Computed values

According to HSE, interstitial Mn in luzonite Ga3AlAs4 [P-43m] (an ordered alloy) has a distance from the Mn atom to its nearest neighbour, As (charge +1) of 2.44 Å.